DFT results

Task: estimate the DFT-r2SCAN result for Pd(Ge) in diamond-cubic Ge (#227) (in its lowest form at each charge) (remark: the spin is unsure).
Answer: lowest eigenvalue of the elastic dipole tensor in charge state 0 (positive for lattice expansion) -4.5 eV, middle principal value of the elastic dipole tensor Pij at q = 0 (positive = expands the crystal) -4.5 eV and largest eigenvalue of the defect force-dipole tensor at charge 0 (positive when the defect expands the lattice) 7.3 eV

Q: What does DFT-HSE06 give for Mn on Al's site in rhombohedral LaAlO3 (R-3c) (in its lowest form at each charge) (remark: rough, as the host's stress is far from linear; the supercell may bias an open shell's anisotropy; not checked against measurements)?
A: The lowest eigenvalue of the elastic dipole tensor in charge state 0 (positive for lattice expansion) is 4.9 eV, the middle principal value of the elastic dipole tensor Pij at q = 0 (positive = expands the crystal) is 7.5 eV and the largest eigenvalue of the defect force-dipole tensor at charge 0 (positive when the defect expands the lattice) is 10.7 eV.

Task: estimate the DFT-r2SCAN result for the Li(Ga)–Mn(Ga) complex in hexagonal GaN (in its lowest form at each charge) (remark: not checked against measurements).
Answer: lowest eigenvalue of the elastic dipole tensor in charge state 0 (positive for lattice expansion) -2.7 eV, middle principal value of the elastic dipole tensor Pij at q = 0 (positive = expands the crystal) -1.1 eV and largest eigenvalue of the defect force-dipole tensor at charge 0 (positive when the defect expands the lattice) 0.0 eV

Q: What does DFT-HSE06 give for La on Hf's site next to Ta on Hf's site in monoclinic HfO2 (P21/c) (in its lowest form at each charge) (remark: not checked against measurements)?
A: The lowest eigenvalue of the elastic dipole tensor in charge state 0 (positive for lattice expansion) is 8.8 eV, the middle principal value of the elastic dipole tensor Pij at q = 0 (positive = expands the crystal) is 15.2 eV and the largest eigenvalue of the defect force-dipole tensor at charge 0 (positive when the defect expands the lattice) is 18.9 eV.

Task: estimate the DFT-HSE06 result for the La(Zr)–Y(Zr) complex in zircon (ZrSiO4) (in its lowest form at each charge) (remark: the supercell may bias an open shell's anisotropy; not checked against measurements).
Answer: lowest eigenvalue of the elastic dipole tensor in charge state -1, with the Fermi level at the VBM (positive for lattice expansion) 33.4 eV, intermediate principal value of the force dipole tensor (elastic dipole, positive for dilation of the crystal) in the -1 charge state, EF at the valence band top 35.8 eV and maximum principal elastic dipole, charge -1, EF − E_VBM = 0 (positive for expansion) 42.4 eV

Task: estimate the DFT-r2SCAN result for F on N's site next to a vacancy of N in BN (F-43m) (in the lowest form on its migration path) (remark: the pair may not be bound; a rival form or path lies close; not checked against measurements).
Answer: lowest eigenvalue of the elastic dipole tensor in charge state +3, with the Fermi level at the VBM (positive for lattice expansion) 8.6 eV, intermediate principal value of the force dipole tensor (elastic dipole, positive for dilation of the crystal) in the +3 charge state, EF at the valence band top 9.6 eV and maximum principal elastic dipole, charge +3, EF − E_VBM = 0 (positive for expansion) 10.4 eV

Task: estimate the DFT-HSE06 result for the Si(Al)–Zr(Al) complex in corundum (Al2O3) (in its lowest form at each charge) (remark: not checked against measurements).
Answer: lowest eigenvalue of the elastic dipole tensor in charge state -2, with the Fermi level at the VBM (positive for lattice expansion) 16.2 eV, intermediate principal value of the force dipole tensor (elastic dipole, positive for dilation of the crystal) in the -2 charge state, EF at the valence band top 57.6 eV and maximum principal elastic dipole, charge -2, EF − E_VBM = 0 (positive for expansion) 57.6 eV

Q: What does DFT-HSE06 give for V(Se) in zinc-blende ZnSe (#216) (in its lowest form at each charge) (remark: not checked against measurements)?
A: The lowest eigenvalue of the elastic dipole tensor in charge state 0 (positive for lattice expansion) is -11.7 eV, the middle principal value of the elastic dipole tensor Pij at q = 0 (positive = expands the crystal) is -11.7 eV and the largest eigenvalue of the defect force-dipole tensor at charge 0 (positive when the defect expands the lattice) is -3.9 eV.

Task: estimate the DFT-r2SCAN result for Ag(Ga) in zinc-blende GaAs (#216) (in its lowest form at each charge).
Answer: lowest eigenvalue of the elastic dipole tensor in charge state 0 (positive for lattice expansion) 0.8 eV, middle principal value of the elastic dipole tensor Pij at q = 0 (positive = expands the crystal) 0.8 eV and largest eigenvalue of the defect force-dipole tensor at charge 0 (positive when the defect expands the lattice) 5.4 eV

Q: What does DFT-HSE06 give for Nb on Sn's site in rutile SnO2 (P42/mnm) (in its lowest form at each charge) (remark: not checked against measurements)?
A: The lowest eigenvalue of the elastic dipole tensor in charge state +1, with the Fermi level at the VBM (positive for lattice expansion) is -5.4 eV, the intermediate principal value of the force dipole tensor (elastic dipole, positive for dilation of the crystal) in the +1 charge state, EF at the valence band top is -4.2 eV and the maximum principal elastic dipole, charge +1, EF − E_VBM = 0 (positive for expansion) is -0.6 eV.

Task: estimate the DFT-HSE06 result for the C(O)–Sr(Hf) complex in HfZrO4 (#7) (an ordered alloy, in its lowest form at each charge) (remark: not checked against measurements).
Answer: lowest eigenvalue of the elastic dipole tensor in charge state -2, with the Fermi level at the VBM (positive for lattice expansion) 16.2 eV, intermediate principal value of the force dipole tensor (elastic dipole, positive for dilation of the crystal) in the -2 charge state, EF at the valence band top 22.5 eV and maximum principal elastic dipole, charge -2, EF − E_VBM = 0 (positive for expansion) 34.7 eV

Task: estimate the DFT-r2SCAN result for Sc on Si's site next to a vacancy of C in 4H-SiC (P63mc) (in its lowest form at each charge) (remark: not checked against measurements).
Answer: lowest eigenvalue of the elastic dipole tensor in charge state 0 (positive for lattice expansion) 0.5 eV, middle principal value of the elastic dipole tensor Pij at q = 0 (positive = expands the crystal) 7.9 eV and largest eigenvalue of the defect force-dipole tensor at charge 0 (positive when the defect expands the lattice) 12.7 eV

Q: What does DFT-r2SCAN give for the Ga(Zr)–F(i) complex in baddeleyite (ZrO2) (in its lowest form at each charge) (remark: not checked against measurements)?
A: The lowest eigenvalue of the elastic dipole tensor in charge state -2, with the Fermi level at the VBM (positive for lattice expansion) is -7.2 eV, the intermediate principal value of the force dipole tensor (elastic dipole, positive for dilation of the crystal) in the -2 charge state, EF at the valence band top is -3.4 eV and the maximum principal elastic dipole, charge -2, EF − E_VBM = 0 (positive for expansion) is 7.1 eV.

Task: estimate the DD-r²SCAN result for the Li(Be)–H(i) complex in wurtzite BeO (in its lowest form at each charge) (remark: not checked against measurements).
Answer: lowest eigenvalue of the elastic dipole tensor in charge state +1, with the Fermi level at the VBM (positive for lattice expansion) 6.9 eV, intermediate principal value of the force dipole tensor (elastic dipole, positive for dilation of the crystal) in the +1 charge state, EF at the valence band top 8.2 eV and maximum principal elastic dipole, charge +1, EF − E_VBM = 0 (positive for expansion) 16.4 eV

Task: estimate the DFT-HSE06 result for the Al(La)–Si(La) complex in hexagonal La2O3 (in its lowest form at each charge) (remark: depends on the cell's size; not checked against measurements).
Answer: lowest eigenvalue of the elastic dipole tensor in charge state -1, with the Fermi level at the VBM (positive for lattice expansion) -6.6 eV, intermediate principal value of the force dipole tensor (elastic dipole, positive for dilation of the crystal) in the -1 charge state, EF at the valence band top 2.4 eV and maximum principal elastic dipole, charge -1, EF − E_VBM = 0 (positive for expansion) 9.0 eV

Task: estimate the DD-r²SCAN result for the S(Si)–O(i) complex in c-Si (in its lowest form at each charge).
Answer: lowest eigenvalue of the elastic dipole tensor in charge state 0 (positive for lattice expansion) -7.4 eV, middle principal value of the elastic dipole tensor Pij at q = 0 (positive = expands the crystal) 2.1 eV and largest eigenvalue of the defect force-dipole tensor at charge 0 (positive when the defect expands the lattice) 13.3 eV

Task: estimate the DFT-HSE06 result for Mg on Al's site next to S on N's site in wurtzite AlN (P63mc) (in its lowest form at each charge) (remark: not checked against measurements).
Answer: lowest eigenvalue of the elastic dipole tensor in charge state 0 (positive for lattice expansion) 17.9 eV, middle principal value of the elastic dipole tensor Pij at q = 0 (positive = expands the crystal) 23.2 eV and largest eigenvalue of the defect force-dipole tensor at charge 0 (positive when the defect expands the lattice) 23.2 eV

Task: estimate the DFT-HSE06 result for interstitial Pt in HfSiO4 (I41/amd) (in the lowest form on its migration path) (remark: not checked against measurements).
Answer: lowest eigenvalue of the elastic dipole tensor in charge state +2, with the Fermi level at the VBM (positive for lattice expansion) 9.3 eV, intermediate principal value of the force dipole tensor (elastic dipole, positive for dilation of the crystal) in the +2 charge state, EF at the valence band top 19.2 eV and maximum principal elastic dipole, charge +2, EF − E_VBM = 0 (positive for expansion) 25.3 eV

Task: estimate the DD-r²SCAN result for the Hf(Ge)–V(O) complex in hexagonal GeO2 (in its lowest form at each charge) (remark: not checked against measurements).
Answer: lowest eigenvalue of the elastic dipole tensor in charge state +2, with the Fermi level at the VBM (positive for lattice expansion) -4.1 eV, intermediate principal value of the force dipole tensor (elastic dipole, positive for dilation of the crystal) in the +2 charge state, EF at the valence band top 0.3 eV and maximum principal elastic dipole, charge +2, EF − E_VBM = 0 (positive for expansion) 10.0 eV

Q: What does DD-r²SCAN give for Mg on C's site next to Sn on C's site in C (Fd-3m) (in its lowest form at each charge)?
A: The lowest eigenvalue of the elastic dipole tensor in charge state -1, with the Fermi level at the VBM (positive for lattice expansion) is 29.0 eV, the intermediate principal value of the force dipole tensor (elastic dipole, positive for dilation of the crystal) in the -1 charge state, EF at the valence band top is 73.9 eV and the maximum principal elastic dipole, charge -1, EF − E_VBM = 0 (positive for expansion) is 108.7 eV.

Q: What does DD-r²SCAN give for the C(P)–Si(In) complex in zinc-blende InP (in its lowest form at each charge)?
A: The lowest eigenvalue of the elastic dipole tensor in charge state 0 (positive for lattice expansion) is -20.6 eV, the middle principal value of the elastic dipole tensor Pij at q = 0 (positive = expands the crystal) is -17.6 eV and the largest eigenvalue of the defect force-dipole tensor at charge 0 (positive when the defect expands the lattice) is -17.6 eV.

Q: What does DFT-r2SCAN give for the C(O)–W(In) complex in bixbyite In2O3 (#206) (in its lowest form at each charge) (remark: not checked against measurements)?
A: The lowest eigenvalue of the elastic dipole tensor in charge state +1, with the Fermi level at the VBM (positive for lattice expansion) is -2.4 eV, the intermediate principal value of the force dipole tensor (elastic dipole, positive for dilation of the crystal) in the +1 charge state, EF at the valence band top is -1.5 eV and the maximum principal elastic dipole, charge +1, EF − E_VBM = 0 (positive for expansion) is 0.8 eV.

Task: estimate the DFT-HSE06 result for the In(Zn)–V(Zn) complex in zinc-blende ZnS (in the lowest form on its migration path) (remark: a rival form or path lies close; not checked against measurements).
Answer: lowest eigenvalue of the elastic dipole tensor in charge state -1, with the Fermi level at the VBM (positive for lattice expansion) 0.3 eV, intermediate principal value of the force dipole tensor (elastic dipole, positive for dilation of the crystal) in the -1 charge state, EF at the valence band top 0.8 eV and maximum principal elastic dipole, charge -1, EF − E_VBM = 0 (positive for expansion) 1.1 eV

Task: estimate the DD-r²SCAN result for the Al(Si)–F(O) complex in sinoite (Si2N2O) (in its lowest form at each charge) (remark: the pair may not be bound; not checked against measurements).
Answer: lowest eigenvalue of the elastic dipole tensor in charge state -2, with the Fermi level at the VBM (positive for lattice expansion) 0.8 eV, intermediate principal value of the force dipole tensor (elastic dipole, positive for dilation of the crystal) in the -2 charge state, EF at the valence band top 10.0 eV and maximum principal elastic dipole, charge -2, EF − E_VBM = 0 (positive for expansion) 11.1 eV

Task: estimate the DFT-r2SCAN result for the Hf(Si)–Hf(Si) complex in β-Si3N4 (#176) (in its lowest form at each charge) (remark: the supercell may bias an open shell's anisotropy; not checked against measurements).
Answer: lowest eigenvalue of the elastic dipole tensor in charge state -1, with the Fermi level at the VBM (positive for lattice expansion) 28.3 eV, intermediate principal value of the force dipole tensor (elastic dipole, positive for dilation of the crystal) in the -1 charge state, EF at the valence band top 39.0 eV and maximum principal elastic dipole, charge -1, EF − E_VBM = 0 (positive for expansion) 54.2 eV

Task: estimate the DFT-PBEsol result for Pt on Zr's site in rock-salt ZrN (Fm-3m) (remark: not checked against measurements).
Answer: lowest eigenvalue of the elastic dipole tensor (positive for lattice expansion) 5.4 eV, middle principal value of the elastic dipole tensor Pij (positive = expands the crystal) 5.5 eV and maximum eigenvalue of the elastic dipole tensor Pij (positive = expansive) 10.3 eV

Q: What does DFT-HSE06 give for the Sn(Ge)–V(Si) complex in zinc-blende SiGe (#216) (an ordered alloy, in its lowest form at each charge) (remark: not checked against measurements)?
A: The lowest eigenvalue of the elastic dipole tensor in charge state -2, with the Fermi level at the VBM (positive for lattice expansion) is -21.9 eV, the intermediate principal value of the force dipole tensor (elastic dipole, positive for dilation of the crystal) in the -2 charge state, EF at the valence band top is 0.9 eV and the maximum principal elastic dipole, charge -2, EF − E_VBM = 0 (positive for expansion) is 0.9 eV.

Q: What does DFT-HSE06 give for the Be(Al)–Be(Al) complex in zinc-blende AlAs (in its lowest form at each charge) (remark: not checked against measurements)?
A: The lowest eigenvalue of the elastic dipole tensor in charge state -1, with the Fermi level at the VBM (positive for lattice expansion) is -12.9 eV, the intermediate principal value of the force dipole tensor (elastic dipole, positive for dilation of the crystal) in the -1 charge state, EF at the valence band top is -8.3 eV and the maximum principal elastic dipole, charge -1, EF − E_VBM = 0 (positive for expansion) is -8.1 eV.

Task: estimate the DD-r²SCAN result for the Li(Zn)–S(O) complex in B4 ZnO (in its lowest form at each charge) (remark: not checked against measurements).
Answer: lowest eigenvalue of the elastic dipole tensor in charge state +1, with the Fermi level at the VBM (positive for lattice expansion) 3.5 eV, intermediate principal value of the force dipole tensor (elastic dipole, positive for dilation of the crystal) in the +1 charge state, EF at the valence band top 12.3 eV and maximum principal elastic dipole, charge +1, EF − E_VBM = 0 (positive for expansion) 16.3 eV

Q: What does DD-r²SCAN give for Al on Y's site next to a vacancy of O in cubic Y2O3 (Ia-3) (in its lowest form at each charge) (remark: not checked against measurements)?
A: The lowest eigenvalue of the elastic dipole tensor in charge state 0 (positive for lattice expansion) is -10.9 eV, the middle principal value of the elastic dipole tensor Pij at q = 0 (positive = expands the crystal) is -7.1 eV and the largest eigenvalue of the defect force-dipole tensor at charge 0 (positive when the defect expands the lattice) is -6.3 eV.

Q: What does DFT-HSE06 give for Fe on Ga's site next to Hf on Ga's site in β-Ga2O3 (C2/m) (in its lowest form at each charge) (remark: the supercell may bias an open shell's anisotropy; not checked against measurements)?
A: The lowest eigenvalue of the elastic dipole tensor in charge state 0 (positive for lattice expansion) is 13.1 eV, the middle principal value of the elastic dipole tensor Pij at q = 0 (positive = expands the crystal) is 14.3 eV and the largest eigenvalue of the defect force-dipole tensor at charge 0 (positive when the defect expands the lattice) is 15.6 eV.